Calculated properties

At the HSE level, Ga on Al's site next to Zn on Al's site in wurtzite AlN in P63mc (charge 0, spin 1/2, about Cs symmetry, nucleus: Al with 4 N at 1.87 to 1.90 Å, 1.9 Å from the atom with the most spin, mean of 2 alike) (remark: the isotropic part lacks core polarization) shows a principal ²⁷Al hyperfine value (smallest in size) of -21.4 MHz, a principal ²⁷Al hyperfine value (middle in size) of -24.3 MHz and a principal ²⁷Al hyperfine value (largest in size) of -24.9 MHz. According to HSE, a hafnium–vacancy defect pair (Hf_Al–v_Al) in alpha-Al2O3 in R-3c, No. 167 (charge 0, spin 1, about C1 symmetry, nucleus: Al with 6 O at 1.83 to 1.96 Å, 1.88 Å from the atom with the most spin) (remark: the isotropic part lacks core polarization) has a principal ²⁷Al hyperfine value (smallest in size) of -8.38 MHz, a principal ²⁷Al hyperfine value (middle in size) of -10.4 MHz and a principal ²⁷Al hyperfine value (largest in size) of -10.5 MHz.